Calculated properties

At the r2SCAN level, PbYO₂ (space group R3̄m) shows a formation enthalpy of -2.6 eV/atom.